Within DFT-PBEsol, a (100)-oriented slab of As₂LaZn (around 8 Å in thickness, indices relative to the ordered structure's axes, outermost Zn exchanged for Cd) is found to have a work function of 4.02 eV.

Within TASK, the IrPSb(001) surface in P2₁/c, #14 (slab thickness = 8.6 Å) is found to have a work function of 4.55 eV.

Within r2SCAN+D3(BJ)-ATM, the CuHf₆Te₂(101̄0) surface in P6̄2m, #189 (slab thickness = 6.5 Å) is found to have a work function of 3.70 eV.

the BaLaPd₂Sb₂(112̄0) surface in P3̄m1, #164 (slab thickness = 9.1 Å) was studied in DFT-r2SCAN, where its work function equals 3.47 eV.

A (110)-oriented slab of Ir₂MgSc₃ (around 9 Å in thickness, indices relative to the ordered structure's axes, outermost Ir exchanged for Rh) was studied in HISS, where its work function equals 3.79 eV.

Within HSEsol, the ClCuI(010) surface in P1̄, #2 (slab thickness = 11.7 Å) is found to have a work function of 6.82 eV.

Within DFT-PBEsol, the Co₂CuNi₂(101̄0) surface in P3̄m1, #164 (slab thickness = 4.3 Å) is found to have a work function of 4.57 eV.

the AlCa₂Sr(110) surface in P4mm, #99 (slab thickness = 5.4 Å) was studied in DFT-PBEsol, where its work function equals 2.76 eV.

A (101̄0)-oriented slab of BaCa₃Pd (around 14 Å in thickness, indices relative to the ordered structure's axes, outermost Ba exchanged for La) was studied in DFT-HSE06, where its work function equals 2.92 eV.

the Co₂NiRh(110) surface in P4mm, #99 (slab thickness = 5.4 Å) was studied in DFT-PBEsol, where its work function equals 4.91 eV.

the CaGe₂NiRu(100) surface in I4̄m2, #119 (slab thickness = 6.0 Å) was studied in r2SCAN+rVV10, where its work function equals 4.25 eV.

Within MS-B86bl, the Ge₄LaNi₂Y(110) surface in Amm2, #38 (slab thickness = 4.4 Å) is found to have a work function of 3.58 eV.

the Ca₃Pd₄Sn₂(010) surface in C2/m, #12 (slab thickness = 6.8 Å) was studied in vdW-DF2, where its work function equals 4.04 eV.

Within HSEsol, the AlCu₁₁(101̄0) surface in P6̄2m, #189 (slab thickness = 7.6 Å) is found to have a work function of 4.38 eV.

Within SOGGA, the (11-20) surface of Ru3Rh3Co in R3m (4.0 Å film) is found to have a work function of 4.39 eV.

Within DFT-r2SCAN, the Nb₄Ta₃(110) surface in I4/mmm, #139 (slab thickness = 4.6 Å) is found to have a work function of 4.50 eV.